Simulation summary

* InGeBi (Cm): GGA-PBEsol formation energy 0.12 eV per atom
* cubic SrVO3 (Pm-3m): GGA-PBEsol formation energy -2.90 eV per atom
* Sr<sub>2</sub>Co<sub>2</sub>GeSi (P4mm): r2SCAN meta-GGA formation energy -0.41 eV per atom
* Nb3Cr5 (Im-3m): GGA-PBEsol formation energy 0.10 eV per atom